Computed values

We ran PBEsol on Zn3CdO4 (Pm-3m) (remark: doubtful: the cell and its end members may not have kept one structure) and found that its excess enthalpy over a mechanical mixture of Fm-3m CdO and Fm-3m ZnO is 94.31 meV atom⁻¹. We ran PBEsol on cubic ordered Zn0.25Cd0.75O (Pm-3m) (remark: doubtful: the cell and its end members may not have kept one structure) and found that its excess enthalpy over a mechanical mixture of Fm-3m CdO and Fm-3m ZnO is 69.78 meV atom⁻¹. When tetragonal ordered Zn0.5Cd0.5O (P4/mmm) is calculated with PBE (remark: doubtful: the cell and its end members may not have kept one structure), the excess enthalpy over a mechanical mixture of Fm-3m CdO and Fm-3m ZnO is 101.8 meV atom⁻¹.